DFT results

| crystal | symmetry | method | result |
|---|---|---|---|
| C26H26F2O2Ti | C2, monoclinic | r2SCAN+rVV10 | minimum hydrogen–carbon bond distance d_min 1.08 Å; minimum carbon–oxygen bond distance d_min 1.36 Å; shortest C–C distance 1.39 Å; minimum titanium–fluorine bond distance d_min 1.86 Å |
| NiSrSb | C2/m, monoclinic | r2SCAN+rVV10 | minimum nickel–antimony bond distance d_min 2.47 Å; minimum strontium–nickel bond distance d_min 2.95 Å |
| ZrAl2Ba3O8 | P-3m1, trigonal | r2SCAN | minimum aluminum–oxygen bond distance d_min 1.70 Å; minimum zirconium–oxygen bond distance d_min 2.10 Å; minimum barium–oxygen bond distance d_min 2.40 Å |
| V4MgO8 | Cm, monoclinic | r2SCAN+U | minimum vanadium–oxygen bond distance d_min 1.76 Å; minimum magnesium–oxygen bond distance d_min 2.03 Å |
| ZrZn2In | P4/mmm | r2SCAN | minimum zinc–indium bond distance d_min 2.94 Å; minimum zirconium–zinc bond distance d_min 2.94 Å |
| Ba3MnSb2O9 | P-3m1 | r2SCAN+U | minimum antimony–oxygen bond distance d_min 1.95 Å; minimum manganese–oxygen bond distance d_min 2.16 Å; minimum barium–oxygen bond distance d_min 2.88 Å |
| Ir3La6As | P2_1/m, monoclinic | r2SCAN | minimum lanthanum–iridium bond distance d_min 2.78 Å; minimum lanthanum–arsenic bond distance d_min 3.14 Å |
| ZrMn2CP | Cmcm | r2SCAN | minimum manganese–carbon bond distance d_min 1.85 Å; minimum manganese–phosphorus bond distance d_min 2.30 Å; minimum zirconium–carbon bond distance d_min 2.44 Å |
| Hg4PtCl2 | I4/mmm, tetragonal | r2SCAN+rVV10 | minimum mercury–chlorine bond distance d_min 2.46 Å; minimum platinum–mercury bond distance d_min 2.57 Å |
| Sn3In7 | C2/m, monoclinic | r2SCAN | minimum indium–tin bond distance d_min 3.00 Å; shortest In–In distance 3.10 Å |
| Ba3Au2Ge4 | C2/m | r2SCAN | shortest Ge–Ge distance 2.50 Å; minimum gold–germanium bond distance d_min 2.56 Å; minimum barium–germanium bond distance d_min 3.51 Å; minimum barium–gold bond distance d_min 3.54 Å |
| CoLiFr2F6 | C2/m, monoclinic | r2SCAN+U | minimum cobalt–fluorine bond distance d_min 1.85 Å; minimum lithium–fluorine bond distance d_min 1.91 Å; minimum francium–fluorine bond distance d_min 3.06 Å |
| PtRhRu | I4mm, tetragonal | r2SCAN | minimum ruthenium–rhodium bond distance d_min 2.61 Å; shortest Pt–Pt distance 2.70 Å |
| Ca2TeS | P63/mmc | r2SCAN+rVV10 | minimum calcium–sulfur bond distance d_min 2.90 Å; minimum calcium–tellurium bond distance d_min 3.13 Å |
| BaEuAg2As2 | P-3m1 | r2SCAN+rVV10 | minimum silver–arsenic bond distance d_min 2.63 Å; minimum europium–silver bond distance d_min 3.24 Å; minimum barium–arsenic bond distance d_min 3.46 Å |
| PtNiFe2 | I4/mmm, tetragonal | r2SCAN | shortest Fe–Fe distance 2.61 Å; minimum nickel–platinum bond distance d_min 2.61 Å |
| MgSc2S | R-3m, rhombohedral | r2SCAN | minimum scandium–sulfur bond distance d_min 2.53 Å; minimum scandium–magnesium bond distance d_min 3.22 Å |
| PuNaRb2Br6 | P2_1/c, monoclinic | r2SCAN+U | minimum plutonium–bromine bond distance d_min 2.88 Å; minimum sodium–bromine bond distance d_min 2.92 Å; minimum rubidium–bromine bond distance d_min 3.47 Å |
| AuPd15Hf4 | P4/mmm, tetragonal | r2SCAN | minimum hafnium–palladium bond distance d_min 2.71 Å; shortest Pd–Pd distance 2.80 Å; minimum palladium–gold bond distance d_min 2.81 Å |
| SrRaBr4 | R-3m, rhombohedral | r2SCAN+rVV10 | minimum strontium–bromine bond distance d_min 3.14 Å; minimum radium–bromine bond distance d_min 3.35 Å |
| CsK2AgI4 | Cmcm | r2SCAN+rVV10 | minimum silver–iodine bond distance d_min 2.84 Å; minimum potassium–iodine bond distance d_min 3.41 Å; minimum cesium–iodine bond distance d_min 3.85 Å |
| Rh2Y3Ge2 | Pbcm, orthorhombic | r2SCAN | minimum rhodium–germanium bond distance d_min 2.54 Å; minimum yttrium–rhodium bond distance d_min 2.88 Å; minimum yttrium–germanium bond distance d_min 2.98 Å |
| AuMgP | P3m1, trigonal | r2SCAN | minimum gold–phosphorus bond distance d_min 2.34 Å; minimum magnesium–phosphorus bond distance d_min 2.57 Å |
| Mn7Zr4Ge6 | Im-3m, cubic | r2SCAN | minimum manganese–germanium bond distance d_min 2.55 Å; minimum zirconium–manganese bond distance d_min 2.88 Å |
| In6PtBa | P4/mmm, tetragonal | r2SCAN | shortest In–In distance 2.80 Å; minimum platinum–indium bond distance d_min 2.82 Å; minimum barium–indium bond distance d_min 3.67 Å |
| Hf2Pt2Cu2InAl | P-4m2 | r2SCAN | minimum hafnium–copper bond distance d_min 2.71 Å; minimum hafnium–platinum bond distance d_min 2.71 Å; minimum platinum–aluminum bond distance d_min 2.71 Å; minimum copper–indium bond distance d_min 2.83 Å |
| MoCr2O8 | Cm, monoclinic | r2SCAN+U+rVV10 | minimum chromium–oxygen bond distance d_min 1.55 Å; minimum molybdenum–oxygen bond distance d_min 1.69 Å |
| Li6CuF12 | R-3 | r2SCAN | minimum copper–fluorine bond distance d_min 1.78 Å; minimum lithium–fluorine bond distance d_min 1.91 Å |
| Al4Sr10Si6O | Immm, orthorhombic | r2SCAN | minimum strontium–oxygen bond distance d_min 2.41 Å; minimum aluminum–silicon bond distance d_min 2.45 Å; minimum strontium–silicon bond distance d_min 3.24 Å; minimum strontium–aluminum bond distance d_min 3.31 Å |
| VTl2RbSe4 | I-42m, tetragonal | r2SCAN+rVV10 | minimum vanadium–selenium bond distance d_min 2.28 Å; minimum thallium–selenium bond distance d_min 3.11 Å; minimum rubidium–selenium bond distance d_min 3.40 Å |
| V2YTlO8 | I-4m2, tetragonal | r2SCAN | minimum vanadium–oxygen bond distance d_min 1.71 Å; minimum yttrium–oxygen bond distance d_min 2.26 Å; minimum thallium–oxygen bond distance d_min 2.27 Å |
| SrAu3Zn2 | Cmcm | r2SCAN | minimum gold–zinc bond distance d_min 2.56 Å; minimum strontium–gold bond distance d_min 3.30 Å |